First-principles data

r2SCAN+rVV10 gives the etch step (*O)2SiF2 + HF(g) + NH3(g) → (*O)SiF3 + *OH + NH3(g) (HF breaking the Si-O back bond, with NH3 as the proton's relay; once the site has reacted with 2 HF) on bare α-quartz SiO₂(0001) closed by siloxane bridges (1.44 nm² cell) (remark: the saddle covers only a later part of the step) a zero-point correction to the activation barrier (from the start of the path) of -0.11 eV and a zero-point energy difference, transition state minus isolated reactants of 0.14 eV.